crystal	system	functional	remark	nuclear quadrupole coupling constant C_Q of ²H [MHz]	quadrupolar asymmetry parameter η_Q
amorphous InGaZnO4 of low density (4.75 g/cm³)	H atom (neighbours Ga at 1.56 Å (which has 3 O), Ga at 2.00 Å (4 O); nearest O at 2.25 and 2.50 Å) at interstitial H (charge -1; as H on metal; nearest metals Ga at 1.6 Å, Ga at 2.0 Å, Ga at 2.8 Å, Zn at 3.3 Å and In at 3.4 Å)	HSE06 on r2SCAN geometries	such values missed their lab check, which had only other elements; a learned potential made the glass; usually not the lowest form at this charge	0.093	0.03